When Bi-substituted InAs (F-43m, 1.56% Bi occupancy on the As site, 2.8×10²⁰ cm⁻³) (periodic array of neutral dopants, at the undoped r2SCAN+rVV10 lattice, no spin-orbit coupling) is calculated with DFT (r2SCAN) (remark: not checked against measurements), the energy shift of the top of the valence band on doping, with the cores of the host atoms lined up is 0.038 eV, the spectral weight retained by the valence band edge is 95 %, the Bi character at the top of the valence band is 4.4 %, the CBM shift upon doping, with host-core alignment is 0.011 eV, the retained spectral weight at the conduction band minimum (CBM) is 99 % and the Bi share of the CB edge is 0.5 %.
We ran DFT (r2SCAN) on B-doped SiGe (F-43m, 6.25% of Ge sites substituted, 1.5×10²¹ cm⁻³) (ordered alloy, periodic array of neutral dopants, at the undoped r2SCAN lattice, no spin-orbit coupling) (remark: not checked against measurements) and found that its energy shift of the top of the valence band on doping, with the cores of the host atoms lined up is 0.109 eV, its spectral weight retained by the valence band edge is 98 %, its B character at the top of the valence band is 3.3 %, its CBM shift upon doping, with host-core alignment is 0.076 eV, its retained spectral weight at the conduction band minimum (CBM) is 97 % and its B share of the CB edge is 0.7 %.